rhombohedral ordered In₁.₅Ga₀.₅S₁.₅Se₁.₅ (R3, no. 146) (under biaxial strain of -3% in the (0001) plane) was studied in SOGGA, where its energy relative to the unstrained structure equals 19.22 meV per atom and its half-trace of the in-plane stress tensor (compression negative) equals -4.643 GPa. zinc blende ZnTe (+2.25% shear, axes [001] and [110]) was studied in bond-order (force field), where its energy relative to the unstrained structure equals 1.142 meV per atom and its τ equals 0.591 GPa. Within PET-OMAD-S+D3(BJ) (machine-learned potential), trigonal HfSnS₄ (P3̄m1, no. 164) (under biaxial strain of +0.5% in the (0001) plane) is found to have an energy relative to the unstrained structure of 0.501 meV per atom and a half-trace of the in-plane stress tensor (compression negative) of 0.776 GPa. Within r²SCAN, MoN2 (P-6m2) (-1% biaxial strain in the (0001) plane) is found to have an energy relative to the unstrained structure of 4.285 meV per atom and a half-trace of the in-plane stress tensor (compression negative) of -6.889 GPa. trigonal MgZn₂O₃ (P3m1, no. 156) (under biaxial strain of +3% in the (0001) plane) was studied in r²SCAN, where its energy relative to the unstrained structure equals 16.71 meV per atom and its half-trace of the in-plane stress tensor (compression negative) equals 7.438 GPa. Within r²SCAN+D3(BJ), HfTi2Te6 (P-31m) (-2% biaxial strain in the (0001) plane) (remark: doubtful) is found to have an energy relative to the unstrained structure of 7.261 meV per atom. Within r²SCAN, hexagonal RbBrF₂ (P6₃/mmc, no. 194) (+2.25% shear, axes [0001] and [11̄00]) is found to have an energy relative to the unstrained structure of -0.064 meV per atom and a τ of -0.029 GPa. Within LDA, tetragonal Rb₂Ca₂SbBi (P4mm, no. 99) (uniaxial strain ε = -1.5% along [100]) is found to have an energy relative to the unstrained structure of 0.974 meV per atom and a uniaxial stress (tension positive) of -0.502 GPa.